crystal, functional, remark, "adatom binding energy at the foot of the step, relative to the free atom (negative if bound) [eV]"
lone Sb adatom at a step of Pt(100) whose edge runs along a close-packed row, RPBE, not checked against measurements, -4.709